According to HSE06, melilite-type CdBa2Ge2O7 has a calculated band gap of 4.61 eV. At the HSE06 level, ZnAg2GeS2Se2 (Fmm2, #42) (cell parameters taken from Ag2CdGeS2Se2) shows a calculated band gap of 0.95 eV. At the HSE12 level, Zn2CuSr2Sb3 (P63/mmc, #194) (P = 1 GPa) shows a calculated band gap of 0.35 eV. At the MN12-SX level, YRu (Pm-3m) (-2.25% uniaxial strain along [111]) shows a calculated band gap of 0.00 eV. At the HSE06 level, FeMnNbHf (F-43m, #216) shows a calculated band gap of 0.00 eV. According to HSE06, CuMo3 (Pm-3n, #223) (cell parameters taken from Mo3Pt) has a calculated band gap of 0.00 eV. At the HSE06 level, bismuth-IV (uniaxially strained by +1.5% along [001]) shows a calculated band gap of 0.00 eV. As measured, Bi (phase not stated) has a band gap of 0.8 eV (monolayer, planar honeycomb bonded to SiC(0001), topologically nontrivial gap). At the rVV10 level, C10H6S2 (P-1) shows a calculated band gap of 2.32 eV. According to PBEsol+DMFT, Ni4LiSb2 (R-3m, #166) has a calculated band gap of 0.00 eV. According to HSE06, GeIn2S4 (C2/m) has a calculated band gap of 1.16 eV. At the HSE03+SOC level, Zn2WZr5 (I4/mmm, #139) (under biaxial strain of -1% in the (110) plane) shows a calculated band gap of 0.00 eV. According to DD-r2SCANH, C6H10O3 (P32, #145) has a calculated band gap of 9.00 eV. At the WC level, Ba2RhPdSn4 (Amm2) (at 3 GPa) shows a calculated band gap of 0.00 eV. According to PBEsol, TcCsBr6 (R-3m, #166) has a calculated band gap of 0.00 eV. At the HISS level, Mo2W5Nb (I4/mmm, #139) shows a calculated band gap of 0.00 eV. At the r²SCAN level, Cs2CrF4 (I4/mmm) (remark: not the ground state) shows a calculated band gap of 1.23 eV. According to HSE12, WZr8 (I4/mmm, #139) (+1% biaxial strain in (001), no Poisson relaxation) has a calculated band gap of 0.00 eV. At the LDA level, Au3Pd4Cr (I4/mmm, #139) (spin polarization neglected) shows a calculated band gap of 0.00 eV. At the r2SCAN+rVV10 level, Mn2TiS6 (C2/m, #12) shows a calculated band gap of 0.15 eV. At the DD-r2SCANH level, W3S2Se4 (P3m1, #156) shows a calculated band gap of 1.14 eV. At the GW (G0W0@PBEsol) level, PdS2O5 (C2/c, #15) shows a calculated band gap of 2.42 eV. At the HSE06 level, Nb3ZrO6 (R-3, #148) shows a calculated band gap of 1.98 eV. At the HSEsol level, Ni2TaZn (P4/mmm, #123) (cell parameters taken from MgTaNi2) shows a calculated band gap of 0.00 eV. At the GW (G0W0@PBEsol) level, Zn4Sn2S3Se3 (Cm) shows a calculated band gap of 1.43 eV. According to r²SCAN, Sn2VTiS8 (P-3m1, #164) has a calculated band gap of 0.00 eV. At the HSE06 level, NiBa2Ge2O7 (P-421m, #113) shows a calculated band gap of 3.52 eV. According to HSE06, SnAlFe14 (Cmmm, #65) (under biaxial strain of +1% in the (010) plane) has a calculated band gap of 0.00 eV. At the PBEsol+DMFT level, CrAsS4 (C2/m, #12) (initial space group C2/m, form 1) shows a calculated band gap of 1.12 eV. At the SCAN+rVV10 level, nickel germanide (C2/m, #12) shows a calculated band gap of 0.00 eV. According to MVS, NiPtFe4 (Cmmm, #65) (+1.6% biaxial strain in (001), no Poisson relaxation) has a calculated band gap of 0.00 eV. At the HSE06 level, Ga6InAs7 (R3m, #160) shows a calculated band gap of 0.89 eV. At the evGW0@r2SCAN level, arsenic pentachloride (C2/m, #12) shows a calculated band gap of 3.43 eV.